[PBEsol] FeHfPd6 [P6_3/mmc], Pt-for-Pd substitution (Pt_Pd) (site 2 of 2), 1 of 24 replaced: density of states within about 0.4 eV of the Fermi level = 0.619 states/eV per atom, spin polarisation near the Fermi level = -26.84 %, net spin moment of the cell = 16.45 μB, largest spin moment on one atom = 3.391 μB
[HSE03] C54-Si2Ti, Mg-for-Ti substitution (Mg_Ti), 25% Mg doping (remark: doubtful: the average over energy may be far from the value at the Fermi level itself, and can even change the other way): density of states within about 0.4 eV of the Fermi level = 0.291 states/eV per atom